| Crystal | Space group | System | Theory | Remark | (−1/0) CTL above the VBM [eV] | (−1/0) CTL below the CBM [eV] |
|---|---|---|---|---|---|---|
| ε-indium(II) selenide | No. 187 | In-site vacancy (V_In), Wyckoff site 2h, x = 1/3, y = 2/3, z = 0.42 | r²SCAN+rVV10 with HSE06 band edges | further charges may be stable | 0.04 | 1.11 |